Simulation summary

Q: What does RPBE-D3//r2SCAN+rVV10 give for acetic acid adsorbed on a free monolayer of MoS2, with one top S in 16 missing (coverage 0.72 per nm², intact) (remark: not checked against measurements)?
A: The ΔE_ads (negative means binding) is -0.36 eV.

Q: What does ωB97M-V//ωB97X-D3(BJ) give for the reaction TaF4(OH)(g) + e⁻ → TaF3(OH)⁺(g) + F(g) + 2e⁻ (remark: not checked against measurements)?
A: The reaction threshold energy from thermochemistry at 0 K is 13.00 eV.

Task: estimate the ωB97M-V//ωB97X-D3(BJ) result for the reactant complex of the gas-phase oxidative addition Ru(dmbd)(CO)2 + NH3 → RuH(dmbd)(NH2)(CO)2 (singlet; dmbd: 2,3-dimethylbutadiene) (remark: not checked against measurements).
Answer: relative enthalpy at 298 K (vs. separated reactants) -102.1 kJ mol⁻¹

Q: What does r2SCAN give for monoclinic Ga2O3 (β phase, C2/m) with a substitutional Mo density of 9.5×10²⁰/cm³ (2.5% of the Ga lattice sites) (periodic array of neutral dopants, site beside 6 O, at the undoped r2SCAN lattice, no spin-orbit coupling) (remark: not checked against measurements)?
A: The computed mean energy of the second-lowest majority-spin impurity band in the gap (above the valence band edge) is 2.66 eV, the computed bottom of the second-lowest majority-spin impurity band in the gap (above the valence band edge) is 2.62 eV, the computed top of the second-lowest majority-spin impurity band in the gap (above the valence band edge) is 2.70 eV, the filling of the second-lowest majority-spin impurity band in the gap is 100 %, the share on Mo of the second-lowest majority-spin impurity band in the gap is 79 % and the weight of the second-lowest majority-spin in-gap impurity band on the atoms neighboring Mo is 14 %.

Q: What does harmonic transition-state theory on optB88-vdW//rev-vdW-DF2 give for AlH(CH3)2* + TiCl4* -> AlH(CH3)2Cl* + TiCl3* on γ-TiAl(110) with Al termination (remark: the same calculation in rev-vdW-DF2 missed its lab check on barriers)?
A: The log10 of the forward rate constant in s⁻¹ at 200 °C, per site at unit coverages is 5.6, the log10 of the forward rate constant in s⁻¹ at 300 °C, per site at unit coverages is 7.1 and the log10 of the forward rate constant in s⁻¹ at 400 °C, per site at unit coverages is 8.1.

Q: What does r2SCAN + T-matrix and Boltzmann transport give for Fe at an interstitial site in ZnInGaO4 (R3m) (ordered model, charge +3, 5 unpaired electrons, no free-carrier scattering, 1e20 defects/cm³, averaged over directions) (remark: this method missed its lab check on dopants that give free carriers; the defect's scattering is probably a little low; leaves out scattering by the defect's spin or reorientation; the real, disordered material conducts heat much less well)?
A: The phonon thermal conductivity at 200 K is 25.4 W/mK, the phonon thermal conductivity at 400 K is 12.5 W/mK and the phonon thermal conductivity at 600 K is 8.56 W/mK.

Q: What does r2SCAN give for an O atom (bonded to 2 Ga and 1 Zn; 3.35 Å from the defect) at interstitial H (charge -1; as H on metal; nearest metals Zn at 1.6 Å, Zn at 1.8 Å, Zn at 2.8 Å, Zn at 3.2 Å and Ga at 3.3 Å) in a-GaZnO (Ga:Zn = 1:2) (remark: such values missed their lab check; a learned potential made the glass; usually not the lowest form at this charge; includes a lasting rearrangement of the glass)?
A: The NQCC C_Q for ¹⁷O is 5.44 MHz and the electric-field-gradient (EFG) asymmetry η is 0.80.

Q: What does rev-vdW-DF2 give for NH3 adsorbed on bare Rh(111) (coverage 1.01 per nm², intact) (remark: the same calculation in r2SCAN+rVV10 missed its lab check)?
A: The ΔE_ads (negative means binding) is -1.15 eV.

Q: What does r2SCAN give for the Ni-doped Σ3 (112)[1-10] symmetric tilt grain boundary of fcc Cu (substituting for Cu, 1.6 solute atoms per nm²) (remark: the solute's site lies off the boundary plane)?
A: The minimum Ni-Cu distance is 2.40 Å, the Bader charge on the nickel solute is -0.11 e and the expansion normal to the boundary relative to the clean boundary is -0.01 Å.

Task: estimate the r2SCAN+rVV10 + transition-state theory with a kT/h prefactor result for a regular Si-O bond near the interface of SiO2 on Si(001) (0.7 Å into the amorphous SiO2 from interface 1, total charge 0, reaction: among the atoms of Si-O + H2O, a step that breaks O-H and forms Si-O and O-H) (remark: one path at one site in one model; a more direct path may be much lower; the reactants have a lower arrangement; not checked against measurements).
Answer: decadic logarithm of the forward rate constant in 1/s, corrected for zero-point energy, at 125 °C 0.4 and decadic logarithm of the forward rate constant in 1/s, corrected for zero-point energy, at 400 °C 5.7

Q: What does r2SCAN+rVV10 give for Pca2_1 HfO2:(La,Sc) with 6.25% La and 6.25% Sc on the cation sublattice and 3.12% charge-compensating V_O on the O sublattice (stress-free, one quasi-random Hf28La2Sc2O62 cell, uniform polarization reversal with the polar and spacer layers swapping roles) (remark: this method missed its lab check; real films switch at far lower fields)?
A: The forward intrinsic coercive field (maximum-slope estimate from the switching path) is 13.5 MV/cm and the ideal coercive field from the steepest point of the switching energy profile, backward is 10.8 MV/cm.

Q: What does ωB97M-V/SMD//B3LYP-D4 give for the transformation of H2O2 plus Ge(GeH3)4 into H2O plus Ge(GeH3)3(OGeH3) under aqueous conditions (undissociated molecules at 1 mol/L in pure water, no explicit solvent) (remark: checked against only a few measurements)?
A: The Gibbs free energy of reaction at 25 °C is -328.9 kJ mol⁻¹ and the electronic energy of reaction is -340.6 kJ mol⁻¹.

Task: estimate the ωB97M-V//ωB97X-D3(BJ) result for gaseous Ru(iPrCp) (name: (isopropylcyclopentadienyl)ruthenium).
Answer: ΔE_relax (cation, neutral geometry → cation geometry) -0.11 eV

Task: estimate the HSE06 result for a Si-on-La substitution in hexagonal La2O3 (in its lowest form at each charge) (remark: not checked against measurements).
Answer: Fermi level above E_V at which the stable charge state changes between +1 and -1, for a hydrostatic volume change of -1.5% 4.730 eV, Fermi level above E_V at which the stable charge state changes between +1 and -1, for a hydrostatic volume change of +1.5% 4.661 eV, defect level E(+1/-1) − E_v, (001) biaxial strain of -2% 4.945 eV, defect level E(+1/-1) − E_v, (001) biaxial strain of +2% 4.361 eV, (+1/-1) charge transition level above the VBM at -1% strain under uniaxial stress along [100], most favorable defect orientation 4.678 eV and (+1/-1) charge transition level above the VBM at +1% strain under uniaxial stress along [100], most favorable defect orientation 4.653 eV

Q: What does r2SCAN+rVV10//rev-vdW-DF2 give for CoCp(CO)2 adsorbed on Si-terminated CoSi2(111) precovered with 16.1 Si per nm² (1.49 nm² cell) (remark: the same calculation in rev-vdW-DF2 missed its lab check on clean surfaces)?
A: The binding energy to the surface (negative if bound) is -1.11 eV and the ΔE_ads relative to the clean surface (positive = weaker adsorption) is 0.52 eV.

Task: estimate the r2SCAN+rVV10 + transition-state theory with a kT/h prefactor result for a near-interface Ga dangling bond backed by three N, Al2SiO5 on GaN(0001) (0.9 Å into the GaN from interface 1, the Ga face, (0001), of GaN against Al2SiO5, total charge 0, reaction: Ga• + HF → Ga-F + H) (remark: one path at one site in one model; not checked against measurements).
Answer: log10 of the backward rate constant in s⁻¹, including ZPE correction, at 125 °C 3.7 and log10 of the backward rate constant in s⁻¹, including ZPE correction, at 400 °C 7.7

Q: What does r2SCAN with a full core hole give for an O atom (neighbours Ga at 1.89 Å (which has 4 O), In at 2.08 Å (4 O), In at 2.18 Å (5 O); 2.12 Å from the defect) at an O vacancy (charge +2; the missing O was bonded to 2 In and 1 Ga; nearest metals In at 2.2 Å, In at 2.4 Å, Ga at 2.8 Å, Ga at 3.1 Å and Ga at 3.4 Å) in a-InGaO (In:Ga = 1:1) (1 eV broadening, energy scale calibrated to ZnO's measured peak) (remark: such values missed their lab check; a learned potential made the glass; includes a lasting rearrangement of the glass)?
A: The O K-edge absorption onset at a cross section of 0.25 Mb is 531.45 eV, the O K-edge XAS centroid (528–548 eV) is 538.41 eV, the location of the 1st of 4 maxima in the O K-edge absorption cross-section is 533.1 eV, the energy of the 2nd of 4 peaks in the O K-edge XANES is 537.7 eV, the O K-edge XANES peak position (peak 3 of 4) is 540.4 eV and the O K-edge XAS peak position (4th of 4 peaks) is 544.6 eV.

Q: What does r2SCAN ΔSCF give for an In atom (neighbours O at 2.05, 2.06, 2.09, 2.21 and 2.31 Å; nearest metal Zn at 3.14 Å) in amorphous multicomponent oxide with In, Ga and Zn cations in a mole ratio of 3:1:2 (defect-free, quenched sample 5) (remark: not checked against measurements; a learned potential made the glass)?
A: The XPS chemical shift ΔE_b of the In 3d level relative to its mean in the defect-free film is -0.14 eV.

Q: What does scalar-relativistic MP2 give for an isolated pair of neutral C and Zn atoms (lowest electronic state found, relative to the separate atoms) (remark: not checked against measurements)?
A: The energy relative to the separated atoms at R = 1.5 Å is 1.494 eV, the energy relative to the separated atoms at R = 1.6 Å is 0.376 eV and the energy relative to the separated atoms at R = 1.8 Å is -0.592 eV.

Q: What does r2SCAN+rVV10 give for the band of the symmetric C-H stretch of CH3 bonded to C (3 modes per cell) at the reacting site after the step Si-H* + Hf(NEtMe)4 → Si-Hf(NEtMe)3* + HNEtMe on Si(111) with a full monolayer of H in on-top sites (1.2 nm² cell) (remark: the product may have lower forms)?
A: The average length of the bonds undergoing the stretching vibration is 1.094 Å and the axial component of the bond's Cartesian interatomic force constant is 29.7 eV/Å².

Q: What does HSE06 on r2SCAN geometries give for a Zn atom (neighbours O at 1.95, 2.00 and 2.05 Å; H at 1.69 Å; nearest metal Zn at 2.93 Å; 1.69 Å from the defect) at interstitial H (charge -1; as H on metal; nearest metals Zn at 1.7 Å, In at 1.9 Å, Zn at 2.6 Å, Zn at 2.8 Å and Zn at 3.2 Å) in a-InZnO (In:Zn = 1:3) (remark: such values missed their lab check; a learned potential made the glass; usually not the lowest form at this charge)?
A: The electric quadrupole interaction constant C_Q(⁶⁷Zn) is 16.2 MHz and the electric-field-gradient (EFG) asymmetry η is 0.89.

Q: What does LAK ΔSCF on r2SCAN geometries give for an Al atom (bonded to 5 O at 1.80 to 2.06 Å and 1 N at 2.06 Å; 2.1 Å into the amorphous Al2O3 from the electrode's outer plane) in a stack of amorphous Al2O3 film with TiN(001) top and bottom electrodes (remark: atoms' shifts narrowly missed their lab check; one small model of the interface; the stack has a lower, rebuilt form; the oxide's binding energies are probably too high)?
A: The Al 2p binding energy relative to the Fermi level, calibrated to one measured line is 75.27 eV.

Q: What does harmonic transition-state theory on rev-vdW-DF2 give for the decomposition of adsorbed cyclo[C(CH2CH3)(SiI)CHCHCHCH] to adsorbed cyclo[C(CH2CH3)(Si)CHCHCHCH] and adsorbed I on Si-terminated IrSi(011) (cell axes b < a < c) (remark: this method missed its lab check on barriers; the saddle has no imaginary mode on a rigid slab)?
A: The 200 °C forward rate constant, log10(k/s⁻¹) is 10.3, the 300 °C forward rate constant, log10(k/s⁻¹) is 10.6, the 400 °C forward rate constant, log10(k/s⁻¹) is 10.9 and the common logarithm of the rate constant of the back reaction in s⁻¹ per site, at 300 °C and unit coverages is 11.7.

Task: estimate the ωB97X-D3(BJ) result for gaseous TaO2H⁻ (doublet, anion of: hydridodioxotantalum).
Answer: centre-to-ligand Ta–O distance 1.762 Å, internuclear separation R(Ta–H) 1.858 Å, angle H-Ta-O 111 degrees and angle between two Ta–O bonds 112 degrees